r²SCAN+rVV10 gives ordered W1.5Mo0.5S7 in P3m1 a density of 5.07 g/cm³, an energy above competing phases of 48 meV/atom and a cohesive energy of 4.70 eV/atom.

r²SCAN+rVV10 predicts that Li2HgS2 in Pna21 has a shear modulus of 10 GPa and a Young's modulus of 25 GPa.

r²SCAN+rVV10 gives Sn3O4F4 in C2/c a formation energy of -2.25 eV per atom.

r2SCAN gives the (112) surface of Ca2AlNbO6 in P21/c a surface energy of 1.51 J/m².

r2SCAN predicts that WFe2Be in Fm-3m has a density of 10.79 g/cm³, an energy above competing phases of 225 meV/atom, a cohesive energy of 5.17 eV/atom and a states at Fermi level of 0.34 per eV per atom.

r²SCAN+rVV10 predicts that Cs2InRhTe2Se2 in P2/m has an energy of the cheapest swap of two unlike atoms of 1.60 eV.

PBEsol predicts that CsLaIr4Ge2Si2 in P4/mmm has a magnetic moment of 0.00 μB per atom.

r²SCAN+U gives GaVO4 in I-4 a volume of 19.4 Å³ per atom.

r2SCAN predicts that TmRhSn in P-62m (remark: 4f moments left out) has a magnetic moment of 0.00 μB per atom.

r2SCAN predicts that CoRuPd in R-3m (remark: the magnetic order is undecided) has a largest atomic moment of 1.89 μB, a magnetisation of 0.00 T, a size of the spin polarisation at Fermi level of 0.00 % and a lead of parallel spins over the best other order of -4 meV per magnetic atom.

r2SCAN gives Pt6SnBi in I4mm a volume of 17.9 Å³ per atom.

HSE06 predicts that KIn6As5Te2 in P-4m2 has a calculated band gap of 0.58 eV.

r²SCANh gives K2W2O7 in P21/c a calculated band gap of 3.70 eV.

r2SCAN predicts that a neutral N vacancy in Sc3TiN4 in Cmmm (N-rich growth conditions) has a formation energy of 3.85 eV.

r²SCAN+rVV10 gives RaBa(O2)2 in P4/nmm a formation energy of -2.10 eV per atom.

HSE06+D3 gives Ag2MnWO6 in P-31c a magnetic moment of 0.00 μB per atom.